Calculated properties

Within HSE06, ordered In$_{0.6}$Al$_{0.3}$Ga$_{0.1}$P (Pm) is found to have a computed E$_{g}$ of 1.90 eV.

beta-SnS (ε_[010] = +0.8%, uniaxial) was studied in r²SCAN+rVV10, where its computed E$_{g}$ equals 0.28 eV. In experiments on unstrained SnS (Pnma), the band gap is 1.09 eV.

Within PBEsol, PbO$_{2}$ (Pnma) (ε_[010] = +2%, uniaxial) is found to have a computed E$_{g}$ of 0.00 eV. Measurements on unstrained PbO2 (β, P42/mnm) find an optical gap of 1.7 eV.

Within BLYP, Al$_{4}$NSb$_{3}$ (Cm) is found to have a computed E$_{g}$ of 0.00 eV.

ordered ZnAs$_{0.75}$P$_{1.25}$ (P1) was studied in LMBJ, where its computed E$_{g}$ equals 1.84 eV.

ordered Ta$_{0.625}$Nb$_{0.375}$ (Im$\bar{3}$m) was studied in PBEsol+DMFT, where its computed E$_{g}$ equals 0.00 eV.

TiSnPtSe$_{6}$ (P312) (at 6 GPa) was studied in HSE06, where its computed E$_{g}$ equals 0.00 eV.

AcLaTl$_{2}$Te$_{3}$Se (C2/m) was studied in HSE06, where its computed E$_{g}$ equals 1.82 eV.